Simulation summary

Q: What does r2SCAN+rVV10 give for antipolar orthorhombic (Pbca) ZrO2 with La on 12.5% of the cation sites and compensating vacancies on 3.12% of the O sites, with the dopants filling adjacent cation planes in turn, normal to the polar phase's a axis (Zr$_{28}$La$_4$O$_{62}$ cell at its equilibrium lattice parameters)?
A: The volume per cation site is 35.07 Å³.

Task: estimate the r2SCAN+rVV10 result for Y-doped rocksalt Al$_{0.67}$Sc$_{0.33}$N with 4.17% of the cation sites substituted (cell and ions relaxed to zero stress, single Al$_{30}$Sc$_{16}$Y$_2$N$_{48}$ SQS cell).
Answer: volume per cation site 19.29 Å³

Q: What does r2SCAN+rVV10 give for Zr-doped layered hexagonal Al$_{0.75}$Sc$_{0.25}$N with charge-compensating cation vacancies (Zr on 12.5%, vacancies on 4.17% of cation sites), layers held flat (cell and ions relaxed to zero stress, single Al$_{28}$Sc$_{12}$Zr$_6$N$_{48}$ SQS cell)?
A: The volume per cation site is 22.57 Å³ and the c/a ratio is 1.261.

Task: estimate the r2SCAN+rVV10 result for monoclinic (P21/c) HfO2 with Si on 6.25% of the cation sites (clamped to the polar phase's (001) plane at -1% biaxial strain, in its own lowest orientation, one quasi-random Hf30Si2O64 cell) (remark: the monoclinic phase is strongly distorted).
Answer: volume per cation site 33.98 Å³ and mean in-plane stress (positive if tensile) -1.1 GPa

Task: estimate the r2SCAN+rVV10 result for wurtzite Al$_{0.75}$Sc$_{0.25}$N with 16.7% Y on the cation sublattice ((0001) film, ε$_{xx}$ = ε$_{yy}$ = 0%, single SQS cell (Al$_{28}$Sc$_{12}$Y$_8$N$_{48}$), lowest unconstrained switching pathway found, 48 f.u. switched).
Answer: volume per cation site (at the transition state) 24.84 Å³, c/a ratio (at the transition state) 1.524 and theoretical band gap (at the transition state) 3.06 eV

Q: What does r2SCAN+rVV10 give for Pca2₁ HfO$_2$ with 6.25% Gd on cation sites, compensated by vacancies on 1.56% of O sites ((001) film, -2% biaxial strain, one Hf$_{30}$Gd$_2$O$_{63}$ SQS)?
A: The volume per cation site is 32.67 Å³, the mean polar displacement of the anions from their fluorite sites is 0.286 Å and the mean in-plane stress (positive if tensile) is -9.9 GPa.

Q: What does r2SCAN+rVV10 give for La-doped rocksalt Ga$_{0.75}$Sc$_{0.25}$N with 2.08% of the cation sites substituted (cell and ions relaxed to zero stress, single Ga$_{35}$Sc$_{12}$LaN$_{48}$ SQS cell)?
A: The volume per cation site is 20.19 Å³.

Task: estimate the r2SCAN+rVV10 result for Pca2₁ HfO$_2$ with 18.8% Fe on cation sites, compensated by vacancies on 4.69% of O sites (all stresses relaxed to zero, one SQS model Hf$_{26}$Fe$_6$O$_{61}$, homogeneous (not domain-wall) switching with polar and spacer layers swapped) (remark: an electronic state is unsure).
Answer: volume per cation site (at the transition state) 32.65 Å³ and theoretical band gap (at the transition state) 1.52 eV

Task: estimate the r2SCAN+rVV10 result for Hf$_{0.5}$Zr$_{0.5}$O$_2$:Y (6.25 cat%) in the monoclinic P21/c phase with compensating V_O on 1.56% of sites (on a (001) polar-phase template at 0% epitaxial strain, in its own energetically favored orientation, one Hf$_{15}$Zr$_{15}$Y$_2$O$_{63}$ quasirandom configuration).
Answer: volume per cation site 34.83 Å³ and mean in-plane stress (positive if tensile) -1.2 GPa

Task: estimate the r2SCAN+rVV10 result for polar orthorhombic (Pca21) ZrO2 with Y on 6.25% of the cation sites, Ti on 3.12% of the cation sites and compensating vacancies on 1.56% of the O sites (stress-free, one quasi-random Zr29Y2TiO63 cell, uniform polarization reversal with the polar and spacer layers swapping roles).
Answer: volume per cation site (at the transition state) 34.08 Å³ and theoretical band gap (at the transition state) 3.21 eV

Task: estimate the r2SCAN+rVV10 result for polar orthorhombic (Pca21) Hf0.5Zr0.5O2 with Al on 3.12% of the cation sites and Ta on 3.12% of the cation sites (stress-free, one quasi-random Hf15Zr15AlTaO64 cell).
Answer: volume per cation site 33.28 Å³ and mean polar displacement of the anions from their fluorite sites 0.273 Å

Task: estimate the r2SCAN+rVV10 result for polar orthorhombic (Pca21) HfO2 with Y on 12.5% of the cation sites and Nb on 12.5% of the cation sites (stress-free, one quasi-random Hf24Y4Nb4O64 cell, uniform polarization reversal through the tetragonal structure).
Answer: volume per cation site (at the transition state) 33.72 Å³ and theoretical band gap (at the transition state) 3.60 eV